Calculated properties

Heusler FeCo$_2$Ga, Zn atom occupying a Co lattice site, 6.25% Zn by DFT (PBEsol) => N(E) within ~0.4 eV of E$_F$ 0.534 states/eV per atom, spin polarization near the Fermi level -20.09 %, total magnetic moment per cell 38.88 μB, largest local spin magnetic moment μ$_{spin}$ 2.769 μB
CaZr$_2$Pd$_9$ (P4/mmm, No. 123), neutral vacant Pd site (site 3 of 4), 24-atom cell by r2SCAN+SOC => N(E) within ~0.4 eV of E$_F$ 0.306 states/eV per atom